## Rh3Ga2Al (P4/mmm)
PET-OMat-S (machine-learned potential) results
formation enthalpy: -0.80 eV per atom

## La4PtIn3 (Pmm2)
LDA results
remark: doubtful: it includes the strain energy of another functional's geometry
formation enthalpy: -0.57 eV per atom

## K4GaBr5 (I4)
PET-OMat-S (machine-learned potential) results
formation enthalpy: -1.63 eV per atom

## Ti5VCN5 (P3m1)
SevenNet-0 (machine-learned potential) results
formation enthalpy: -1.50 eV per atom

## Ga3PO7 (R3m)
PBEsol results
formation enthalpy: -2.06 eV per atom

## MgZn3Si4As8 (P1)
LDA results
remark: doubtful: it includes the strain energy of another functional's geometry
formation enthalpy: -0.18 eV per atom

## CdGa4Bi4S (R3m)
HSE06 results
formation enthalpy: -0.17 eV per atom

## Sc2CuGa (P4/mmm)
rev-vdW-DF2 results
formation enthalpy: -0.47 eV per atom

## In4GaAsBi4 (Imm2)
r2SCAN results
formation enthalpy: -0.10 eV per atom

## Sb2SeSTe (Cc)
PBEsol results
formation enthalpy: -0.14 eV per atom

## RbBiSe2 (R-3m)
r2SCAN results
formation enthalpy: -0.91 eV per atom

## dehydroxylated pyrophyllite (Al2Si4O11) (P-1)
optB88-vdW results
remark: doubtful: it includes the strain energy of another functional's geometry
formation enthalpy: -3.00 eV per atom

## La2Ga3C (Imm2)
optB88-vdW results
remark: doubtful: it includes the strain energy of another functional's geometry
formation enthalpy: -0.28 eV per atom

## Zn3Sc2Os (P4/mmm)
SevenNet-0 (machine-learned potential) results
formation enthalpy: -0.41 eV per atom

## SnGe3Se8 (C2)
r2SCAN results
formation enthalpy: -0.33 eV per atom

## MoAg2 (R-3m)
LDA results
remark: doubtful: it includes the strain energy of another functional's geometry
formation enthalpy: 0.38 eV per atom

## Nb3Mo4 (R3m)
r2SCAN results
formation enthalpy: -0.10 eV per atom

## Ti4AlC2Se (P-6m2)
r2SCAN+SOC results
formation enthalpy: -1.02 eV per atom

## Cd2Mg5Se7 (R3m)
LDA results
formation enthalpy: -0.99 eV per atom

## AgCr4NiS8 (F-43m)
PBEsol results
remark: doubtful
formation enthalpy: -0.62 eV per atom

## LiCaCl3 (R3c)
MS0 results
formation enthalpy: -2.33 eV per atom

## ZnIn2O4 (Imma)
r2SCAN+D4 results
formation enthalpy: -1.77 eV per atom

## B7N5As2 (I-4m2)
r2SCAN results
formation enthalpy: -0.39 eV per atom

## ZrVSe4 (C2/m)
r2SCAN+rVV10 results
formation enthalpy: -1.15 eV per atom